First-principles data

Compound & Symmetry & System & Functional & Result \\
\hline
GeSi$_4$C$_2$ & Cm & neutral V$_{Si}$ (site 6 of 8), 42-atom cell & DFT-r2SCAN & average DOS within approximately ±0.4 eV of the Fermi level 0.164 states/eV per atom \\
CdZnSeTe & Pm & - & DFT-HSE06 & calculated largest energy gap near the Fermi level 1.571 eV; calculated highest occupied to lowest unoccupied eigenvalue gap 1.571 eV \\